[PET-MAD-S 1.6 (machine-learned potential)] TiPdGe (P-62m, hexagonal): E_f = -0.7 eV/atom
[DFT (LDA)] RbAgTe (P63/mmc, hexagonal), with the lattice vectors of CsAgTe (remark: doubtful: the gap is so narrow that the bands may be crossed or inverted): calculated bandgap energy = 0.1 eV